r²SCAN gives monoclinic Al3ZnMg2Sb3Te3 [Cm] an energy of mixing ΔE_mix (reference states: ZnAlSbTe and MgAlSbTe, both in space group R3m) of 2.452 meV per atom.